| formula | space group | method | cell volume per atom [Å^3/atom] |
|---|---|---|---|
| Zn2V4O9 | C2/c | r2SCAN+U+rVV10 | 10 |
| ordered FeGe0.5Si0.5 | P4/mmm | PBEsol | 11 |
| Mg2MnWO6 | R3 | r2SCAN+U+rVV10 | 11 |
| Ti13O22 | P-1 | r2SCAN | 11 |